Computed values

The initial uptake of bis(cyclopentadienyl)ruthenium with no inhibitor on bare Ru(0001) against SiOCH (modelled by methylated amorphous SiO2 with 2.8 Si-CH3 and 1.4 OH per nm²) (precursor at 10 Pa) was studied in transition-state theory on optB88-vdW//r2SCAN+rVV10 (no better than guessing on published processes) (remark: r2SCAN+rVV10 missed its lab check on sticking probabilities; first steps on ideal surfaces, not a film's selectivity; one patch of a glass that a learned potential made; the slab may have a lower form; this approach missed its lab check on selectivity; uptake on Ru(0001) may be too high; uptake on SiOCH may be too low), where its log10 of the uptake rate on Ru(0001) over that on SiOCH (150 °C) equals 19.1, its log10 of the uptake rate on Ru(0001) over that on SiOCH (250 °C) equals 15.3 and its log10 of the uptake rate on Ru(0001) over that on SiOCH (350 °C) equals 12.9.